According to HSE06, a substitutional Cu impurity at the Ga site (Cu_Ga) in GaN (in its lowest form at each charge) (remark: not checked against measurements) has a lowest principal value of the elastic dipole (positive if it expands the crystal) (charge 0) of -1.7 eV, a middle principal value of the elastic dipole (positive if it expands the crystal) (charge 0) of -1.5 eV and a highest principal value of the elastic dipole (positive if it expands the crystal) (charge 0) of 4.2 eV.
At the DD-r2SCAN level, Cl on O's site next to a vacancy of O in α-Al2O3 [R-3c] (in the lowest form on its migration path) (remark: a rival form or path lies close; not checked against measurements) shows a lowest principal value of the elastic dipole (positive if it expands the crystal) (charge +1, Fermi level at the valence band top) of 8.7 eV, a middle principal value of the elastic dipole (positive if it expands the crystal) (charge +1, Fermi level at the valence band top) of 12.8 eV and a highest principal value of the elastic dipole (positive if it expands the crystal) (charge +1, Fermi level at the valence band top) of 27.4 eV.
According to r2SCAN, the H interstitial neighboring a native C interstitial (H_i–C_i) in 4H-SiC [P6_3mc] (in its lowest form at each charge) (remark: not checked against measurements) has a lowest principal value of the elastic dipole (positive if it expands the crystal) (charge 0) of 12.7 eV, a middle principal value of the elastic dipole (positive if it expands the crystal) (charge 0) of 14.4 eV and a highest principal value of the elastic dipole (positive if it expands the crystal) (charge 0) of 35.3 eV.
At the r2SCAN level, Co on Al's site in wurtzite AlN [P63mc] (in its lowest form at each charge) (remark: not checked against measurements) shows a lowest principal value of the elastic dipole (positive if it expands the crystal) (charge 0) of 1.9 eV, a middle principal value of the elastic dipole (positive if it expands the crystal) (charge 0) of 2.1 eV and a highest principal value of the elastic dipole (positive if it expands the crystal) (charge 0) of 3.2 eV.
According to HSE06, a native O interstitial neighboring a substitutional Ti impurity at the Hf site (O_i–Ti_Hf) in ferroelectric orthorhombic HfO2 (in its lowest form at each charge) (remark: not checked against measurements) has a lowest principal value of the elastic dipole (positive if it expands the crystal) (charge 0) of 0.6 eV, a middle principal value of the elastic dipole (positive if it expands the crystal) (charge 0) of 6.0 eV and a highest principal value of the elastic dipole (positive if it expands the crystal) (charge 0) of 9.7 eV.
According to DD-r2SCAN, the Ag interstitial (Ag_i) in β-Si3N4 (in its lowest form at each charge) (remark: not checked against measurements) has a lowest principal value of the elastic dipole (positive if it expands the crystal) (charge -1, Fermi level at the valence band top) of 3.5 eV, a middle principal value of the elastic dipole (positive if it expands the crystal) (charge -1, Fermi level at the valence band top) of 7.1 eV and a highest principal value of the elastic dipole (positive if it expands the crystal) (charge -1, Fermi level at the valence band top) of 15.6 eV.
At the HSE06 level, a substitutional N impurity at the O site neighboring a substitutional F impurity at the O site (N_O–F_O) in rutile SnO2 [P4_2/mnm] (in its lowest form at each charge) (remark: not checked against measurements) shows a lowest principal value of the elastic dipole (positive if it expands the crystal) (charge 0) of 0.9 eV, a middle principal value of the elastic dipole (positive if it expands the crystal) (charge 0) of 5.7 eV and a highest principal value of the elastic dipole (positive if it expands the crystal) (charge 0) of 8.1 eV.
At the DD-r2SCAN level, N on Si's site next to interstitial O in diamond cubic Si [Fd-3m] (in its lowest form at each charge) shows a lowest principal value of the elastic dipole (positive if it expands the crystal) (charge +1, Fermi level at the valence band top) of -14.4 eV, a middle principal value of the elastic dipole (positive if it expands the crystal) (charge +1, Fermi level at the valence band top) of -12.9 eV and a highest principal value of the elastic dipole (positive if it expands the crystal) (charge +1, Fermi level at the valence band top) of -0.6 eV.
At the r2SCAN level, Te on O's site in α-quartz SiO2 [P3221] (in its lowest form at each charge) (remark: the supercell may bias an open shell's anisotropy; not checked against measurements) shows a lowest principal value of the elastic dipole (positive if it expands the crystal) (charge +1, Fermi level at the valence band top) of 3.9 eV, a middle principal value of the elastic dipole (positive if it expands the crystal) (charge +1, Fermi level at the valence band top) of 6.8 eV and a highest principal value of the elastic dipole (positive if it expands the crystal) (charge +1, Fermi level at the valence band top) of 15.9 eV.
According to HSE06, the As interstitial (As_i) in β-Ga2O3 [C2/m] (in the lowest form on its migration path) (remark: a rival form or path lies close; not checked against measurements) has a lowest principal value of the elastic dipole (positive if it expands the crystal) (charge +3, Fermi level at the valence band top) of 22.1 eV, a middle principal value of the elastic dipole (positive if it expands the crystal) (charge +3, Fermi level at the valence band top) of 23.1 eV and a highest principal value of the elastic dipole (positive if it expands the crystal) (charge +3, Fermi level at the valence band top) of 27.0 eV.
At the r2SCAN level, a Zn vacancy defect neighboring a Ga antisite on the Zn site (v_Zn–Ga_Zn) in monoclinic ZnGaInO4 [P2/m] (with its cations ordered, in its lowest form at each charge) (remark: not checked against measurements) shows a lowest principal value of the elastic dipole (positive if it expands the crystal) (charge -1, Fermi level at the valence band top) of -6.7 eV, a middle principal value of the elastic dipole (positive if it expands the crystal) (charge -1, Fermi level at the valence band top) of -2.9 eV and a highest principal value of the elastic dipole (positive if it expands the crystal) (charge -1, Fermi level at the valence band top) of -1.9 eV.